{"compound": "tetragonal SrPbSn2O6", "space_group": "I-42m", "system": "(100)-plane biaxial strain: +3%, cell clamped out of plane", "method": "WC", "electron effective mass [m0]": 0.44}
{"compound": "orthorhombic nitrous oxide", "space_group": "Pnma", "system": "under 8 GPa pressure", "method": "GAM", "remark": "doubtful", "electron effective mass [m0]": 1.90}